{"formula": "baddeleyite (ZrO2)", "case": "Ti(Zr)–Hf(Zr) center, charge -2, spin 1, about C1 symmetry, nucleus: Zr with 7 O at 1.98 to 2.32 Å, 3.93 Å from the atom with the most spin", "xc": "HSE06 hybrid DFT", "remark": "hardly checked against measurements for such a metal; the isotropic part is numerically unsure by about 3 MHz; the isotropic part lacks core polarization", "isotropic ⁹¹Zr hyperfine coupling a [MHz]": 1.19}